Calculated properties

In4Sb3As (P-43m) by PET-OMat-S (machine-learned potential) -> volume 34.8 Å³ per atom
PbSn3Se4 (#221) by GGA-PBEsol -> volume 26.6 Å³ per atom